| crystal | space group | functional | remark | formation energy [eV per atom] |
|---|---|---|---|---|
| VW3S8 | P-6m2 | LDA | doubtful | -1.13 |